{"compound": "Sr(BF4)2", "space_group": "C2/m", "method": "r2SCAN", "C46 [GPa]": -4.1}
{"compound": "La2Cu2Sn3", "space_group": "Cmcm", "method": "r2SCAN", "C44 [GPa]": 40.0, "C55 [GPa]": 58.7, "C66 [GPa]": 45.8}